With r2SCAN-D4//ωB97X-D3(BJ), we obtain for the gas-phase protolysis WH2Cp2 + HBr → WHCp2Br + H2 (remark: the same calculation in ωB97M-V missed its lab check on transition metals' reaction enthalpies) an enthalpy change from reactants to products at 298 K of -69.8 kJ/mol.

Calculations on the reaction NMe2* → NMe* + CH3* (ligand's decomposition on a metal; following HNMe2 → NMe2* + H) on bare Rh(111) (0.99 nm² cell) with r2SCAN+rVV10 (remark: r2SCAN+rVV10's magnetism here may be an artefact) yield a TS bond length of the N–C bond that is cleaved of 1.98 Å and a lower bound on the imaginary mode frequency at the first-order saddle point of 593 cm⁻¹.

With DFT (r2SCAN), we obtain for an O atom (bonded to 1 In and 3 Ga; 3.90 Å from the defect) at an O vacancy (charge 0; the missing O was bonded to 3 In and 1 Ga; nearest metals In at 1.7 Å, Ga at 2.1 Å, In at 2.3 Å, In at 2.4 Å and Ga at 3.0 Å) in a-In-Ga-O (cation ratio In:Ga = 1:2) (remark: such values missed their lab check; a learned potential made the glass) an electric quadrupole coupling constant C_Q of the O-17 nucleus of 3.48 MHz and an electric field gradient asymmetry parameter of 0.35.

Calculations on Sb migration by the vacancy mechanism in ScAl [Pm-3m] (on Al's site, paired with a vacancy of Al) with optB86b-vdW on r2SCAN geometries (remark: not checked against measurements; the whole cell distorts, so it may depend on the cell's size; an upper bound; activation energies built on it missed their lab check) yield a migration barrier in all three dimensions of 2.45 eV and a maximum saddle-point energy of the dopant-moving jumps, with the lowest dopant–vacancy pair as zero of 2.01 eV.

With DFT (LDA), we obtain for layered hexagonal Al0.67Sc0.33N alloyed with Y (16.7% of the cation sublattice), flat layers imposed (in-plane cell vectors of the wurtzite phase's (0001) plane scaled by +1% biaxial strain, one special quasi-random Al24Sc16Y8N48 cell) (remark: not checked against measurements) an a-axis lattice parameter of 3.426 Å and a c-axis lattice parameter of 4.505 Å.

Calculations on a single Ge adatom on W(100) with r2SCAN+rVV10 (remark: the slab's magnetism may be an artefact) yield an energy change for site exchange with a surface atom of 1.880 eV.

With r2SCAN+rVV10 on rev-vdW-DF2 geometries, we obtain for an ordered monolayer of the thiol C6HF5S (R-SH → RS* + ½ H2, R = pentafluorophenyl) on clean Cu(100) single-crystal surface (areal density 3.16 nm⁻², 2-molecule supercell) (remark: not checked against measurements) a substrate workfunction (WF) before SAM deposition of 4.65 eV.

With rev-vdW-DF2 with HSE06 band edges, we obtain for substitutional lithium on the gallium site (LiGa) in ordered Ga0.75Al0.25P [P-43m] (ordered structure, atoms exchanged with the bulk elements) (remark: not checked against measurements) a formation energy ΔEf with the Fermi level at the center of the bandgap of 0.92 eV and a most stable charge state with the Fermi level at midgap of -2 e.

With hybrid DFT (HSE06), we obtain for interstitial Ta in Al8SbAs7 [F-43m] (an ordered alloy) (remark: a lower state may be missing; this method missed its lab check) a maximum stable charge state of 2 e and a q_min (lowest stable charge state) of 0.00 e.

Calculations on the band of the Si-O stretch of OH bonded to Hf and Si (one mode per cell) at the reacting site after the step O-Hf(C5H5)(OH)2* + H2O → O-Hf(OH)3* + CpH (earlier: HfCp(NMe2)3 binds at O-H and loses NMe2 as HNMe2, then H2O replaces the grafted group's NMe2 with OH, releasing HNMe2 (twice)) on α-cristobalite SiO2(101) surface with 4.9 single silanol groups per nm² (1.6 nm² supercell) with rev-vdW-DF2 (remark: the product may have lower forms) yield an average length of the bonds undergoing the stretching vibration of 1.661 Å.

With optB88-vdW//rev-vdW-DF2, we obtain for the reaction Ir(hfac)(CO)2* + H* → Ir(CO)2* + Hhfac* on Ir(211) (Hhfac: hexafluoroacetylacetone (enol), hfac: hexafluoroacetylacetonate) (remark: this method puts whole depositions too far uphill) a reaction energy relative to isolated adsorbed species, without coadsorbate interactions of -0.34 eV.

Calculations on a Zn atom (neighbours O at 1.89, 2.00 and 2.07 Å; H at 1.56 Å; nearest metal Zn at 2.71 Å; 1.56 Å from the defect) at an O vacancy holding one H (charge -1; as H on metal; the missing O was bonded to 2 In and 1 Zn; nearest metals In at 1.8 Å, In at 1.9 Å, Zn at 2.2 Å, Ga at 3.3 Å and Zn at 3.5 Å) in InGaZnO4 quenched into the amorphous state at 3 K ps⁻¹ with DFT (r2SCAN) (remark: not checked against measurements; a learned potential made the glass; it may ionize in a larger cell; metals trap two of the electrons, and in HSE06 such forms are almost never as stable as charge +1; without the cell's charged background, about 0.2 eV higher per unit of positive charge; with the core hole its sign may differ) yield a Zn 1s binding energy shift in the initial-state approximation, relative to the Zn mean in the pristine film of 0.56 eV and a Zn 1s binding energy shift in the initial-state approximation, relative to the same atom without the defect of 0.50 eV.

Calculations on O-doped InAlP2 (P4̅m2), 3.12% O_P, 6.8×10²⁰ cm⁻³ (neutral dopants arranged periodically in an ordered alloy, fixed undoped r2SCAN cell, without spin-orbit interaction) with DFT (r2SCAN) (remark: not checked against measurements) yield a total spin moment per impurity of 1 Bohr magnetons, a local magnetic moment of O of 0.08 Bohr magnetons and a local magnetic moment on the neighbors of O of 0.24 Bohr magnetons.

With r2SCAN on HSE06 geometries, we obtain for a manganese–gold defect pair (Mn_{i}–Au_{Si}) in Si (charge +1, spin 3/2, about C3v symmetry, nucleus: Si with 4 Si at 2.35 to 2.37 Å, 6.08 Å from the atom with the most spin, mean of 6 alike) (remark: may be spin-contaminated; sensitive to the k-mesh; the isotropic part lacks core polarization) an A_iso(²⁹Si) of 5.13 MHz and a b(²⁹Si) (A∥ = a + 2b) of 1.16 MHz.

Calculations on an O atom (bonded to 1 In, 1 Ga and 2 Zn; 2.91 Å from the defect) at interstitial H (charge -1; as H on metal; nearest metals In at 1.8 Å, Zn at 1.9 Å, Ga at 2.7 Å, Zn at 2.8 Å and In at 3.6 Å) in amorphous In-Ga-Zn-O (In:Ga:Zn = 2:1:2) with DFT (r2SCAN) (remark: not checked against measurements; a learned potential made the glass; usually not the lowest form at this charge; includes a lasting rearrangement of the glass; without the cell's charged background, about 0.2 eV higher per unit of positive charge; with the core hole its sign may differ) yield an O 1s binding energy shift in the initial-state approximation, relative to the O mean in the pristine film of 0.45 eV and an O 1s binding energy shift in the initial-state approximation, relative to the same atom without the defect of -0.04 eV.

With ωB97M-V//ωB97X-D3(BJ), we obtain for gaseous Mo(SiBrCl2)Br3 a ground-state multiplicity of 3.